r2SCAN meta-GGA gives an O atom (bonded to 3 Ga; 3.73 Å from the defect) at an O vacancy holding two H (charge +2; as one H on metal and a hydroxyl; the missing O was bonded to 3 Ga; nearest metals Ga at 1.8 Å, Ga at 1.8 Å, Ga at 2.6 Å, Ga at 3.1 Å and Ga at 3.5 Å) in Ga2O3 with an amorphous structure (remark: not checked against measurements; a learned potential made the glass; without the cell's charged background, about 0.2 eV higher per unit of positive charge; with the core hole its sign may differ) an initial-state O 1s binding-energy shift (relative to its element's mean in the defect-free film) of -0.27 eV and an initial-state O 1s binding-energy shift (relative to the same atom without the defect) of 0.06 eV.
r2SCAN meta-GGA gives an O atom (bonded to 1 In and 2 Ga; 2.82 Å from the defect) at an O vacancy (charge +2; the missing O was bonded to 1 In and 2 Ga; nearest metals In at 2.1 Å, Ga at 2.3 Å, Ga at 2.5 Å, Ga at 2.6 Å and Ga at 3.5 Å) in amorphous In-Ga-Zn oxide (In:Ga:Zn = 2:3:1) (remark: not checked against measurements; a learned potential made the glass; without the cell's charged background, about 0.2 eV higher per unit of positive charge; with the core hole its sign may differ) an initial-state O 1s binding-energy shift (relative to its element's mean in the defect-free film) of -0.02 eV and an initial-state O 1s binding-energy shift (relative to the same atom without the defect) of -0.30 eV.
r2SCAN meta-GGA predicts that an O atom (bonded to 3 Ga; 3.53 Å from the defect) at interstitial H (charge +1; as a hydroxyl; nearest metals Ga at 2.4 Å, Ga at 2.6 Å, In at 2.6 Å, Ga at 2.8 Å and Ga at 2.9 Å) in amorphous oxide with a metal composition of In:Ga:Zn = 1:4:1 (remark: not checked against measurements; a learned potential made the glass; includes a lasting rearrangement of the glass; without the cell's charged background, about 0.2 eV higher per unit of positive charge; with the core hole its sign may differ) has an initial-state O 1s binding-energy shift (relative to its element's mean in the defect-free film) of 0.85 eV and an initial-state O 1s binding-energy shift (relative to the same atom without the defect) of 0.34 eV.
r2SCAN meta-GGA predicts that an O atom (neighbours Ga at 1.82 Å (which has 4 O), Ga at 1.89 Å (5 O), Zn at 2.01 Å (5 O)) in amorphous InGaZnO4 of low density (5.53 g/cm³) (defect-free, quenched sample 6) (remark: not checked against measurements; a learned potential made the glass) has an initial-state O 1s binding-energy shift (relative to its element's mean in the defect-free film) of -0.36 eV.